compound & system & theory & remark & ΔE_seg,FS from substitutional bulk W, solute in as-cleaved position, negative if bound [eV] \\
\hline
Si impurity at the bcc-W Σ11(332)[1-10] STGB & 0.94 nm² per solute atom & r2SCAN meta-GGA & not checked against measurements & -2.30 \\